Calculated properties

| formula | space group | case | functional | remark | transverse orbital magnetoresistance Δρ/ρ (averaged over three axes, with field times mean free path at 100 T nm) [%] | transverse orbital magnetoresistance Δρ/ρ (averaged over three axes, with field times mean free path at 1000 T nm) [%] | longitudinal orbital magnetoresistance Δρ/ρ (averaged over three axes, with field times mean free path at 100 T nm) [%] | longitudinal orbital magnetoresistance Δρ/ρ (averaged over three axes, with field times mean free path at 1000 T nm) [%] |
|---|---|---|---|---|---|---|---|---|
| CsCl-type HfOs | - | r2SCAN lattice parameters and atomic positions | r2SCAN + spin-orbit coupling + Boltzmann transport with a constant mean free path | not checked against measurements | 1.3 | 63 | 0.077 | 1.3 |
| hexagonal Al3Ir | P6_3/mmc | r2SCAN lattice parameters and atomic positions | HSE06 + Boltzmann transport with a constant mean free path | not checked against measurements | 0.41 | 25 | 0.077 | 2.6 |
| tetragonal Zr2Cu | - | r2SCAN lattice parameters and atomic positions | r2SCAN + Boltzmann transport with a constant mean free path | not checked against measurements; the lattice has imaginary phonons at 295 K in one or more functionals | 2.1 | 49 | 1.0 | 17 |
| Ta | Im-3m | r2SCAN structure | r2SCAN + spin-orbit coupling + Boltzmann transport with a constant mean free path | not checked against measurements | 0.14 | 9.2 | 0.058 | 2.5 |
| cubic NaAg2 | Fd-3m | r2SCAN lattice parameters and atomic positions | LAK + Boltzmann transport with a constant mean free path | not checked against measurements | 1.2 | 35 | 0.40 | 21 |
| La3TiBi5 | P63/mcm | r2SCAN structure | r2SCAN + spin-orbit coupling + Boltzmann transport with a constant mean free path | not checked against measurements; without dispersion, so weakly bound layers or chains may lie too far apart | 1.9 | 42 | 1.2 | 19 |
| tetragonal HfCd | P4/nmm | r2SCAN lattice parameters and atomic positions | PBEsol + Boltzmann transport with a constant mean free path | not checked against measurements | 1.0 | 41 | 0.57 | 17 |
| tetragonal NbTe4 (niobium tetratelluride) | P4/mcc | r2SCAN lattice parameters and atomic positions | r2SCAN + Boltzmann transport with a constant mean free path | not checked against measurements; without dispersion, so weakly bound layers or chains may lie too far apart | 1.5 | 37 | 0.82 | 24 |
| NaCl-type tin antimonide | - | r2SCAN lattice parameters and atomic positions | LAK + Boltzmann transport with a constant mean free path | not checked against measurements; without dispersion, so weakly bound layers or chains may lie too far apart | 0.81 | 16 | 0.12 | 4.3 |
| tetragonal Hf2Cd | I4/mmm | r2SCAN lattice parameters and atomic positions | r2SCAN + Boltzmann transport with a constant mean free path | not checked against measurements | 1.5 | 57 | 0.78 | 15 |
| cubic Y2C3 (diyttrium tricarbide) | I-43d | r2SCAN lattice parameters and atomic positions | r2SCAN + Boltzmann transport with a constant mean free path | not checked against measurements | 3.4 | 110 | 0.91 | 10 |
| Heusler YPd2Sn | - | r2SCAN lattice parameters and atomic positions | r2SCAN + spin-orbit coupling + Boltzmann transport with a constant mean free path | not checked against measurements; the lattice has imaginary phonons at 295 K in one or more functionals | 1.3 | 39 | 1.1 | 26 |